First-principles data

| formula | symmetry | case | method | remark | result |
|---|---|---|---|---|---|
| AlVO3 | R-3 | - | MACE-MPA-0 (machine-learned potential) | - | V/N 10 Å3/atom |
| PtSnS4 | P2/m | (001) in-plane biaxial strain of -2% | PBE+D3(BJ) | - | computed smallest direct gap 0.981 eV |
| NbSi5C3Ge3 | P3m1 | - | MACE-MPA-0 (machine-learned potential) | doubtful: it includes the strain energy of another functional's geometry | ΔH_f 0.1 eV per atom |
| half-Heusler zirconium nickel stannide | F-43m | +2% biaxial strain in (001), no Poisson relaxation | PET-MAD-S 1.6 (machine-learned potential) | without LO-TO splitting | highest phonon wavenumber at q = 0 (without LO–TO splitting) 207 cm-1 |